substitutional In on the Ga site at the 180° domain wall lying in the (21-30) plane of wurtzite GaN, IDB* model, kink interval 2½ cells, step mechanism: kink motion, charge: 0, wall area per defect: 87 Å² | r2SCAN+rVV10 (remark: not checked against measurements) | domain-wall step barrier through the defect, easier direction 1.069 eV | ΔE‡ of the domain-wall step through the defect, harder direction 1.075 eV | Ea for domain-wall motion past the defect (overall, easy direction) 1.288 eV | Ea for domain-wall motion past the defect (overall, hard direction) 1.297 eV | Eb of the pristine domain wall (same wall area) 1.138 eV